N dangling bond (back-bonded to two Si) near the SiO2/Si3N4 interface, 6.0 Å into the a-Si3N4 from interface 2 | HSE (remark: one site in one model; this method missed its lab check) | Franck–Condon (vertical) transition level from charge 0 to -1, above Ev of a-Si3N4: 2.37 eV | ionic relaxation energy in charge state -1 after a vertical transition from charge state 0: 1.00 eV | Franck–Condon (vertical) transition level from charge -1 to 0, above Ev of a-Si3N4: 0.44 eV | ionic relaxation energy in charge state 0 after a vertical transition from charge state -1: 0.92 eV | ΔQ between the relaxed geometries of charge states 0 and -1: 1.7 amu^½ Å